InAl7As7P (Cm, no. 8), -1.5% biaxial strain parallel to (100) | r2SCAN | longest distance from P to its first shell of neighbours 2.546 Å | strain normal to the (100) plane 0.769 %